Simulation summary

orthorhombic PtCu2AuZn4 (Pmm2) by r²SCAN => colour CIELAB (L*) 88, colour CIELAB (a*) 1, colour CIELAB (b*) 15, colour CIELAB (C*) 15
tetragonal Sc4Ir3Zn (I4/mmm) by r²SCAN => colour CIELAB (L*) 72, colour CIELAB (a*) 9, colour CIELAB (b*) 12, colour CIELAB (C*) 15
AlIrO4 (Cmmm) by r²SCAN => colour CIELAB (L*) 57, colour CIELAB (a*) -5, colour CIELAB (b*) -5, colour CIELAB (C*) 7
Sn3AsTe2 (I4/mmm) by r2SCAN+rVV10 => colour CIELAB (L*) 89, colour CIELAB (a*) 2, colour CIELAB (b*) 2, colour CIELAB (C*) 3
tetragonal Ba2LuO4 (I4/mmm) by r²SCAN => colour CIELAB (L*) 57, colour CIELAB (a*) 2, colour CIELAB (b*) 54, colour CIELAB (C*) 54
orthorhombic Pd3Ge (Pnma) by r²SCAN => colour CIELAB (L*) 80, colour CIELAB (a*) 0.00, colour CIELAB (b*) 5, colour CIELAB (C*) 5
Ni4Pd (Immm) by r²SCAN => colour CIELAB (L*) 87, colour CIELAB (a*) 0.00, colour CIELAB (b*) 2, colour CIELAB (C*) 2
hexagonal LaScAl6 (P-6m2) by r²SCAN => colour CIELAB (L*) 84, colour CIELAB (a*) -2, colour CIELAB (b*) 1, colour CIELAB (C*) 2